Computed values

Sr$_{2}$GeO$_{4}$ (space group #139) / r²SCAN+rVV10 / E$_{f}$: -2.75 eV atom⁻¹